Calculated properties

Q: What does PBEsol give for a (100) film of Ta2Al3 (about 9 Å thick, with Ru for the outermost Al)?
A: The density of states within about 0.2 eV of the Fermi level is 0.679 states/eV per atom.